Computed values

ordered Sn0.5Ge0.5 (No. 4), (001) facet, H-terminated 15.1 Å slab | HISS | electron affinity 4.05 eV
BaCaAu2As2 (No. 164), (11-20) facet, d_slab = 4.5 Å | optB88-vdW | electron affinity 3.23 eV
NaF3 (No. 166), (11-20) facet, d_slab = 7.4 Å | GGA-PBEsol | electron affinity 6.05 eV
SrMgZn2F8 (No. 65), (010) facet, d_slab = 10.6 Å | GGA-PBEsol | electron affinity 3.18 eV
HfTiSnS6 (No. 8), sheet, 3-layer | DFT-LDA (remark: doubtful) | electron affinity 6.10 eV
HfZrSSe3 (No. 8), sheet, 3-layer | r²SCAN+D3(BJ) (remark: doubtful) | electron affinity 5.26 eV
RbCrI3 (No. 12), (100) facet, d_slab = 13.6 Å | HSE12 (remark: doubtful: the cell's symmetry or starting geometry may have kept it from a lower structure) | electron affinity 2.94 eV
BaPb4Se5 (No. 71), (010) facet, d_slab = 6.2 Å | r²SCAN | electron affinity 2.72 eV
CaMnOS (Cmc21), (100) surface, 5.6 Å film | HSE (remark: not the ground state) | electron affinity 2.38 eV
NiV2O6 (Amm2), (010) surface, 10.7 Å film | r²SCAN+rVV10 | electron affinity 6.38 eV
ordered Ba0.5Ca0.5As (No. 187), (11-20) facet, d_slab = 14.2 Å | HSE | electron affinity 2.71 eV
Fr2SnI4 (No. 139), (001) facet, d_slab = 9.6 Å | HSE12s | electron affinity 3.10 eV
CaP4 (P21/c), (010) surface, 12.9 Å film | GGA-PBEsol | electron affinity 3.69 eV
TeSe2 (No. 166), sheet, 5-layer | r²SCAN+D3(BJ) | electron affinity 5.25 eV
BiInSb2Te6, sheet | HSE (remark: doubtful) | electron affinity 4.71 eV
KScSe2, (11-20) film, ≈14-Å-thick layer, indices in the ordered crystal's lattice basis | GGA-PBEsol | electron affinity 3.03 eV
GdO2 (No. 12), (010) facet, d_slab = 3.9 Å | LDA+U+SOC | electron affinity 1.90 eV
BeZnS2 (No. 8), (11-20) facet, d_slab = 5.4 Å | DFT-LDA | electron affinity 4.14 eV
SrPbSe2 (No. 123), (110) facet, d_slab = 12.3 Å | BLYP | electron affinity 2.37 eV
YTaO4 (No. 31), (110) facet, d_slab = 9.7 Å | GGA-PBEsol (remark: doubtful: the cells may differ in a second way, such as a distortion that only some of them made, so their differences needn't come from the stated change) | electron affinity 2.69 eV
RbGeVCl6 (No. 149), (11-20) facet, d_slab = 9.8 Å | r²SCAN (remark: doubtful: the cell isn't fully relaxed) | electron affinity 5.41 eV
NiCuF6 (R-3), (11-20) surface, 4.9 Å film | GGA-PBEsol | electron affinity 8.59 eV
Sr2NbN3 (No. 15), (001) facet, d_slab = 18.7 Å | r²SCAN+SOC | electron affinity 1.82 eV
CsAgTeS3 (No. 14), (001) facet, d_slab = 12.2 Å | vdW-DF3-opt1 | electron affinity 4.38 eV